First-principles data

gas-phase ion-pair formation e⁻ + InMe3(OH2) → InMe2(OH2)⁺ + CH3⁻ + e⁻; ωB97M-V//ωB97X-D3(BJ) (remark: not checked against measurements); thermochemical threshold at 0 K: 7.91 eV
amorphous InGaZnO4 of low density (5.24 g/cm³), O atom (bonded to 2 In and 1 Zn at 1.92 to 2.05 Å), defect-free, quenched sample 1; HSE06 on r²SCAN geometries (remark: such values missed their lab check; a learned potential made the glass; the sign means little, as η is near 1); electric quadrupole coupling constant C_Q of the O-17 nucleus: -5.60 MHz
Li2AuSb [F-43m], r2SCAN structure; r²SCAN + Boltzmann transport with a constant mean free path (remark: this method missed its lab check; the lattice has imaginary phonons at 295 K in one or more functionals; the bands' parts of the mean Hall coefficient nearly cancel, so unequal scattering could change even its sign); 295 K Hall concentration (unsigned, from the mean Hall coefficient): 0.142 ×10²² cm⁻³; Hall mobility at 295 K normalized to a 1 nm mean free path: 3.64 cm2/V·s
SiO2 (amorphous, dried, strained and exposed Si, free OH: 1.4/nm²), C atom (bonded to 3 F and C) of intact adsorbed CF3COOH, coverage 0.69 × 10¹⁴ cm⁻²; PBEsol ΔSCF on r²SCAN+rVV10 geometries (remark: its lab check passed, but had no case like this; one small patch, and a learned potential made the glass; the surface is metastable, as it has a lower form; at best metastable, as a reacted form is lower; less sure, as electrons probably drifted into a level that the hole pulls down); C 1s BE (vs. E_vac of the adsorbate-free surface, one-point calibration to experiment): 299.52 eV
reaction Ru(dmbd)(CO)3(g) + 17/2 O2(g) → Ru(s) + 6 CO2(g) + 3 CO(g) + 5 H2O(g), dmbd: 2,3-dimethylbutadiene; ωB97M(2) with measured sublimation enthalpies (remark: the same calculation in ωB97M-V missed its lab check); enthalpy of reaction at 298 K: -34.48 eV
thermal atomic layer deposition of Ir on Ir(211) from Ir(CH2CHCH2)3 and H2, with Ir(CH2CHCH2)3 dosed first, doses: 10 Pa for 2 s then 100 Pa for 10 s, with 5 s purges; a mean-field microkinetic model on rev-vdW-DF2 (worse than guessing on published processes) (remark: this model missed its lab check; every site acts as a step edge in the model; the precursor already loosens a ligand as it lands; the model has no sink for the precursor's carbon, so any that stays limits growth; unlimited, CVD-like growth from an endless supply of gas, with solid C favoured; may be a numerical spike); net Ir loading per cycle at T = 100 °C: 62 atoms/nm²
oxygen vacancy in amorphous In–Ga–Zn–O (In:Ga:Zn = 2:1:1), mean over O[1In+2Ga] environments; DFT (r2SCAN) (remark: a learned potential made the glass; not checked against measurements); ΔE relative to the O-site average, q = +2: 0.18 eV
conversion of H2O2 and GeH(SiH3)3 to H2O and Ge(OH)(SiH3)3 in an aqueous medium, un-ionized molecules at 1 M in pure water, without explicit solvation; ωB97M-V/SMD//B3LYP-D4 (remark: checked against only a few measurements); Gibbs free energy change for the reaction at 25 °C: -340.3 kJ mol⁻¹; electronic reaction energy: -356.9 kJ mol⁻¹
reaction 2 Al(C2H5)3(g) + 1/2 [RhCl3]2(g) → RhAl(s) + AlCl3(g) + 3 C2H4(g) + 3 C2H6(g); optB88-vdW//rev-vdW-DF2 (remark: this method missed its lab check, putting depositions too far uphill); electronic energy change of the reaction, ΔE: -6.24 eV; thermodynamic driving force as ΔG of reaction at 200 °C, each gas at 1 bar: -8.93 eV; thermodynamic driving force as ΔG of reaction at 300 °C, each gas at 1 bar: -9.45 eV; thermodynamic driving force as ΔG of reaction at 400 °C, each gas at 1 bar: -9.96 eV
m-hafnium oxide, Ag_Hf; DD-RSH-CAM; highest thermodynamically stable charge state: 1 e; lower limit of the stable charge states: -3 e
[Co(C6H5O7)(H2O)3]⁰(aq), octahedral, singlet, ligand bound by 1 alcohol O and 2 carboxyl O, protonated at carboxyl O; ligand, in any protonation state: citrate; ωB97M-V/SMD//B3LYP-D4 with no outer waters; ε_HOMO: -9.807 eV; LUMO energy (may be a diffuse state): -0.098 eV; continuum-model energy of solvation: -246.1 kJ mol⁻¹; molecular electric dipole moment: 18.82 D
Y/Nb co-substituted Pca2₁ HfO2 (Y on 6.25% of cation sites, Nb on 6.25% of cation sites), (001)-oriented film at 0% biaxial strain, single Hf28Y2Nb2O64 special quasirandom structure; DFT-LDA (remark: not checked against measurements); mean static relative permittivity at constant strain: 22.2; out-of-plane static relative permittivity of the film, strain-clamped: 22.0; average high-frequency dielectric constant ε_∞: 5.25; static dielectric constant along the long a axis at fixed strain: 19.9; constant-strain static dielectric constant, b-axis component: 24.7; ε_cc(0) at fixed strain, c being the polar axis: 22.0
F-terminated m-ZrO2(-111) (18.0 F nm⁻²), reaction Zr* + F* + SiH4(g) → ZrH* + SiH3F(g) at a top Zr atom (originally bonded to already come out onto the surface, 6.4 Å from its site, and has 6 F), restructured surface, 1.33 nm² supercell; HSE06-D3(BJ)//r²SCAN+rVV10 (remark: not checked against measurements; includes a rearrangement of the surface; the surface has many rebuilt forms, and lower ones may exist; the surface is metastable, as it has a lower form); ligand uptake energy (negative = exothermic): 1.05 eV
bare Cu(111), (cyclopentadienyl)tris(dimethylamido)hafnium adsorbed on a full inhibitor layer of 1,2,4-triazole (bound by triazole → C2H2N3* + ½ H2; 5.4 per nm²), less one molecule per cell,, 1.48 nm² cell; transition-state theory on optB88-vdW//r²SCAN+rVV10 (remark: not checked against measurements; the inhibitors move aside, over an unknown barrier; with estimated vibrations); Arrhenius parameter E_a of molecular desorption at 250 °C: 1.51 eV; log10 of the molecular desorption rate constant in s⁻¹ at 150 °C: 1.5; log10 of the molecular desorption rate constant in s⁻¹ at 250 °C: 5.0; log10 of the molecular desorption rate constant in s⁻¹ at 350 °C: 7.3
zinc-blende InSb [F-43m], interstitial O; r²SCAN+rVV10; net atomic charge of O from Bader analysis, defect charge state 0: -1.23 e
the aqueous cleavage of the Ge-O bond of Ge(OH)F2-OGe(OH)3 (a cluster model of GeO2) by HCl, 3 further explicit waters, etchant at 1 mol/L, its parts already together, associative path; ωB97M-V/C-PCM//B3LYP-D4 (remark: this method missed its lab check; the change with temperature is unreliable); decadic logarithm of the Eyring–Polanyi rate per bond in s⁻¹ at 80 °C with the pre-formed etchant complex at 1 mol dm⁻³: 8.0